First-principles data

According to r²SCAN, tetragonal Ba3TaTi2O9 (P4/mmm) has a heat of formation of -3.40 eV per atom. At the PBEsol+D3 level, trigonal In6P5As (P3m1) shows a heat of formation of -0.21 eV per atom. At the GGA-PBEsol level, rhombohedral Be3ZnS3Se (R3m) shows a heat of formation of -0.91 eV per atom. According to GGA-PBEsol, hexagonal SrTl2 (P6_3/mmc) has a heat of formation of -0.40 eV per atom. At the GGA-PBE level, rhombohedral Rb3AuO2 (R-3c) shows a heat of formation of -0.98 eV per atom. At the BLYP+D3(BJ) level, trigonal Mg2CdZnSe4 (P3m1) shows a heat of formation of -1.00 eV per atom. According to r²SCAN, hexagonal HfRhSn (P-62m) has a heat of formation of -0.59 eV per atom. According to rev-vdW-DF2, hexagonal TaCo6Ge6 (P6/mmm) (remark: doubtful: it includes the strain energy of another functional's geometry) has a heat of formation of -0.23 eV per atom. According to r²SCAN, Cu2TeSe (P3m1) (remark: doubtful: it includes the strain energy of another functional's geometry) has a heat of formation of -0.08 eV per atom. According to DFT-LDA, orthorhombic TaWCN (Pmm2) (remark: doubtful: it includes the strain energy of another functional's geometry) has a heat of formation of -0.88 eV per atom. At the MACE-MPA-0 (machine-learned potential) level, tetragonal SnCSi6 (P-42m) shows a heat of formation of 0.24 eV per atom. According to GGA-PBEsol, rhombohedral Li2IrOsO6 (R3) has a heat of formation of -1.34 eV per atom. At the r²SCAN level, orthorhombic Lu2TaNbO8 (Immm) shows a heat of formation of -3.39 eV per atom. At the DFT-LDA level, CuGeO2 (P4/nmm) shows a heat of formation of -0.90 eV per atom. According to r²SCAN, cubic BaPbCrNbO6 (F-43m) (remark: doubtful: it includes the strain energy of another functional's geometry) has a heat of formation of -2.63 eV per atom. At the GGA-PBE level, PbZnSSe (Pmm2) shows a heat of formation of -0.44 eV per atom. According to LAK, LiInTe2 (P3m1) has a heat of formation of -0.73 eV per atom. At the GGA-PBEsol level, orthorhombic TiSn3O8 (C222) shows a heat of formation of -1.95 eV per atom. According to SevenNet-l3i5 (machine-learned potential), trigonal BaSr2Hf3O9 (P-3m1) has a heat of formation of -3.37 eV per atom. At the DFT-LDA level, alpha-quartz GeO2 shows a heat of formation of -1.86 eV per atom. Experimentally, GeO2 (P3121) has a formation enthalpy of -1.917 eV/atom (hexagonal). At the GGA-PBE level, trigonal InAlPSb (P3m1) shows a heat of formation of -0.24 eV per atom. According to MACE-MPA-0 (machine-learned potential), rhombohedral TiNbCSi (R3m) has a heat of formation of -0.65 eV per atom. At the GGA-PBEsol level, orthorhombic CdZnGeO4 (Imma) shows a heat of formation of -1.40 eV per atom. At the PBE+U level, tetragonal Sr2BiVO6 (I4mm) shows a heat of formation of -2.55 eV per atom.